Calculated properties

With LDA, we obtain for VIn7Se8 (#187) (close pair) (remark: doubtful: it includes the strain energy of another functional's geometry) an energy change ΔE on forming the pair from isolated defects of -0.246 eV.

Calculations on Be13AsTe12 (#1) (far pair) with LDA (remark: doubtful: it includes the strain energy of another functional's geometry) yield an energy change ΔE on forming the pair from isolated defects of -0.031 eV.

Calculations on FeW7B4 (#38) (far pair) with r²SCAN+rVV10 (remark: doubtful: it includes the strain energy of another functional's geometry) yield an energy change ΔE on forming the pair from isolated defects of 0.200 eV.

Calculations on Ba2Sr2Ge2AsSe7 (P1) (far pair) with HSE06 (remark: doubtful: the reference from which the result counts may be unsound) yield an energy change ΔE on forming the pair from isolated defects of -0.368 eV.

Calculations on TaMo11Ir4 (#1) (middle pair) with r²SCAN+rVV10 (remark: doubtful: it includes the strain energy of another functional's geometry) yield an energy change ΔE on forming the pair from isolated defects of -0.004 eV.

With LDA, we obtain for Cs6Na3Ir3O2Cl16 (#1) (middle pair) (remark: doubtful: it includes the strain energy of another functional's geometry) an energy change ΔE on forming the pair from isolated defects of -0.080 eV.

Calculations on Pb6SbSnS8 (#1) (middle pair) with PBEsol (remark: doubtful) yield an energy change ΔE on forming the pair from isolated defects of -0.013 eV.

With PBE0, we obtain for Y7AuO12 (P1) (close pair) (remark: doubtful: it includes the strain energy of another functional's geometry) an energy change ΔE on forming the pair from isolated defects of -1.881 eV.